First-principles data

1T-titanium ditelluride, +2.4% axial strain in the [1-100] direction by DFT-LDA -> average DOS within approximately ±0.2 eV of the Fermi level 0.460 states/eV per atom, average Fermi velocity 4.336 10⁵ m/s, total energy per atom referenced to zero strain 3.654 meV/atom, σ (uniaxial, tension positive) 1.872 GPa
InAl2Sb2As in #156, under 6 GPa pressure by PBE0@PBE -> computed lowest direct band-gap energy E_dir 1.840 eV
NaSbF6 (sodium hexafluoroantimonate(V)) in #225, +0.8% axial strain in the [110] direction by r2SCAN meta-GGA (remark: doubtful) -> hole effective mass (harmonic mean over directions) 5.425 m_e
NiSb2 in Pnnm, +1.2% biaxial strain in the (001) plane by MACE-MPA-0 (machine-learned potential) -> total energy per atom referenced to zero strain 2.597 meV/atom, average in-plane stress (σxx + σyy)/2 (tensile > 0) 1.532 GPa